First-principles data

crystal; space group; functional; remark; ΔE_mix vs. Fmm2 AuIn₂Sn₂ and Fmm2 AuIn₂Ag₂ [meV per atom]
Sn₃AgIn₄Au₂; No. 38; PBE; doubtful: it includes the strain energy of another functional's geometry; 24.29